Computed values

compound; space group; case; theory; remark; result
monoclinic PbSeO₃; P2₁/m; (001)-plane biaxial strain: +0.8%; rVV10; -; "strain energy E_s 0.713 meV/atom; average in-plane normal stress (+ tensile, − compressive) 0.894 GPa"
KF; Fm-3m; +2.4% biaxial strain in the (111) plane; PBE+D3(BJ); -; "strain energy E_s 2.765 meV/atom; average in-plane normal stress (+ tensile, − compressive) 1.133 GPa"
vacancy-ordered double perovskite Cs₂TeCl₆; Fm3̄m; (001)-plane biaxial strain: -1%; DFT (PBEsol); -; "strain energy E_s 0.382 meV/atom; average in-plane normal stress (+ tensile, − compressive) -0.199 GPa"
tetragonal LuSi₂NbO₈; I4̄m2; (001)-plane biaxial strain: -3%; DFT (PBE); -; "strain energy E_s 23.71 meV/atom; average in-plane normal stress (+ tensile, − compressive) -12.03 GPa"
trigonal GaAl₂PAs₂; P3m1; +2% (0001) biaxial strain, out-of-plane dimension fixed; DFT (PBEsol); -; "strain energy E_s 9.758 meV/atom; average in-plane normal stress (+ tensile, − compressive) 3.475 GPa"
hexagonal HgS; P6₃mc; (0001)-plane biaxial strain: +2.25%; WC; -; "strain energy E_s 7.060 meV/atom; average in-plane normal stress (+ tensile, − compressive) 1.948 GPa"
tetragonal PbSiGe₂; P4̄m2; +4.5% [100]/[001] shear strain; PET-MAD-S 1.6 (machine-learned potential); -; "strain energy E_s 6.176 meV/atom; shear stress σ_s 1.655 GPa"
PTeAsSe2; -; sheet, +6% uniaxial strain in its plane, at right angles to a shortest lattice vector; MACE-MPA-0 (machine-learned potential); doubtful: it relaxed to a cell whose proportions differ from the given one's by over 8%; "strain energy E_s -1.028 meV/atom; σ_2D (uniaxial, tensile positive) -0.151 N/m"
orthorhombic GaCl₂; Pnna; +3% (001) biaxial strain, out-of-plane dimension fixed; PET-OMat-S (machine-learned potential); -; "strain energy E_s 1.129 meV/atom; average in-plane normal stress (+ tensile, − compressive) 0.157 GPa"
tetragonal ordered In₀.₂₅Ga₀.₂₅Al₀.₅N; P4̄2m; +4.5% [110]/[001] shear strain; PET-OMat-S+D3(BJ) (machine-learned potential); -; "strain energy E_s 10.07 meV/atom; shear stress σ_s 5.983 GPa"
zincblende ZnS; -; +0.75% [001]/[110] shear strain; PET-MAD-S 1.6 (machine-learned potential); -; "strain energy E_s 0.149 meV/atom; shear stress σ_s 0.341 GPa"
trigonal CdZn₅SeTe₅; P3m1; +2.4% (112̄0) biaxial strain, out-of-plane dimension fixed; PET-OMAD-S (machine-learned potential); -; "strain energy E_s 10.89 meV/atom; average in-plane normal stress (+ tensile, − compressive) 2.457 GPa"
orthorhombic ZrRuCo₅Ge₆; Cmm2; (010)-plane biaxial strain: -1.5%; MACE-MPA-0 (machine-learned potential); -; "strain energy E_s 7.239 meV/atom; average in-plane normal stress (+ tensile, − compressive) -5.838 GPa"
rhombohedral MnSnSe₃; R3; -1% uniaxial deformation along [0001]; MACE-MPA-0 (machine-learned potential); -; "strain energy E_s 0.361 meV/atom; axial stress under uniaxial loading (tensile positive) -0.480 GPa"
tetragonal Sr₂CuO₄; I4/mmm; +3% uniaxial deformation along [001]; vdW-DF; -; "strain energy E_s 5.267 meV/atom; axial stress under uniaxial loading (tensile positive) 3.701 GPa"
monoclinic ordered Zr₀.₅Ti₀.₅Nb₂N₃; C2; (001)-plane biaxial strain: -0.8%; PET-OMAD-S (machine-learned potential); -; "strain energy E_s 1.625 meV/atom; average in-plane normal stress (+ tensile, − compressive) -3.120 GPa"